Simulation summary

orthorhombic Zr2ZnN (zirconium zinc nitride) (space group Cmcm) | rev-vdW-DF2 | density of electronic states g(E) within roughly 0.2 eV on either side of the Fermi level: 0.502 states/eV per atom
tetragonal CuAgZnSiSe4 (space group I-4) | PET-OMat-S (machine-learned potential) | volume: 23.3 Å³/atom